compound, symmetry, functional, result
CaLa2Co2, Cmmm, r2SCAN, plasma frequency 1.54 eV; rms Fermi velocity 2.04 ×10⁵ m/s; resistivity times mean free path 47.7 ×10⁻¹⁶ Ω m²; lowest plasma frequency 1.09 eV; highest plasma frequency 1.76 eV; resistivity times mean free path along best axis 38.2 ×10⁻¹⁶ Ω m²
CaLaZnGe, F-43m, r2SCAN, plasma frequency 4.37 eV; rms Fermi velocity 4.97 ×10⁵ m/s; resistivity times mean free path 13.6 ×10⁻¹⁶ Ω m²
Zr5Ru19P12, P-62m, r2SCAN, plasma frequency 1.79 eV; rms Fermi velocity 1.91 ×10⁵ m/s; resistivity times mean free path 31.1 ×10⁻¹⁶ Ω m²; lowest plasma frequency 1.01 eV; highest plasma frequency 2.76 eV; resistivity times mean free path along best axis 13.6 ×10⁻¹⁶ Ω m²
TiMnCo2Pt2Al2, P-4m2, r2SCAN, plasma frequency 3.38 eV; rms Fermi velocity 4.84 ×10⁵ m/s; resistivity times mean free path 22.2 ×10⁻¹⁶ Ω m²; lowest plasma frequency 3.06 eV; highest plasma frequency 3.54 eV; resistivity times mean free path along best axis 21.3 ×10⁻¹⁶ Ω m²
SrCa3Rh, Pm-3m, r2SCAN, plasma frequency 3.21 eV; rms Fermi velocity 4.15 ×10⁵ m/s; resistivity times mean free path 22.8 ×10⁻¹⁶ Ω m²; spin polarisation of current -38 %
Sc2AuGe, P21/m, r2SCAN, plasma frequency 3.30 eV; rms Fermi velocity 3.56 ×10⁵ m/s; resistivity times mean free path 17.1 ×10⁻¹⁶ Ω m²; lowest plasma frequency 2.10 eV; highest plasma frequency 4.76 eV; resistivity times mean free path along best axis 8.99 ×10⁻¹⁶ Ω m²
LaGe, Cmcm, r2SCAN, plasma frequency 2.95 eV; rms Fermi velocity 4.09 ×10⁵ m/s; resistivity times mean free path 24.0 ×10⁻¹⁶ Ω m²; lowest plasma frequency 2.06 eV; highest plasma frequency 4.05 eV; resistivity times mean free path along best axis 13.0 ×10⁻¹⁶ Ω m²
Sr2RhCu, R3m, r2SCAN+rVV10, plasma frequency 2.46 eV; rms Fermi velocity 3.13 ×10⁵ m/s; resistivity times mean free path 36.4 ×10⁻¹⁶ Ω m²; lowest plasma frequency 2.26 eV; highest plasma frequency 2.80 eV; resistivity times mean free path along best axis 34.2 ×10⁻¹⁶ Ω m²
Au12In3Ga, P4/mmm, r2SCAN, plasma frequency 7.40 eV; rms Fermi velocity 11.1 ×10⁵ m/s; resistivity times mean free path 10.3 ×10⁻¹⁶ Ω m²; lowest plasma frequency 7.26 eV; highest plasma frequency 7.46 eV; resistivity times mean free path along best axis 10.1 ×10⁻¹⁶ Ω m²
Hg2TaF6, Cmmm, r2SCAN+rVV10, plasma frequency 3.40 eV; rms Fermi velocity 12.6 ×10⁵ m/s; resistivity times mean free path 53.6 ×10⁻¹⁶ Ω m²; lowest plasma frequency 0.27 eV; highest plasma frequency 5.87 eV; resistivity times mean free path along best axis 17.9 ×10⁻¹⁶ Ω m²
Rb3GaPb4, Pmmn, r2SCAN, plasma frequency 2.62 eV; rms Fermi velocity 5.90 ×10⁵ m/s; resistivity times mean free path 43.5 ×10⁻¹⁶ Ω m²; lowest plasma frequency 0.51 eV; highest plasma frequency 3.66 eV; resistivity times mean free path along best axis 21.2 ×10⁻¹⁶ Ω m²
ScHf2Pd3, P4/mmm, r2SCAN, plasma frequency 5.40 eV; rms Fermi velocity 4.85 ×10⁵ m/s; resistivity times mean free path 8.77 ×10⁻¹⁶ Ω m²; lowest plasma frequency 4.09 eV; highest plasma frequency 5.95 eV; resistivity times mean free path along best axis 7.43 ×10⁻¹⁶ Ω m²